Simulation summary

formula	symmetry	system	theory	remark	substitution energy [eV]
ZnCrAlS4 (zinc chromium aluminum sulfide)	Imma, orthorhombic	Pb_Al center, 1 in 4	MS-PBEl	doubtful: it includes the strain energy of another functional's geometry	3.56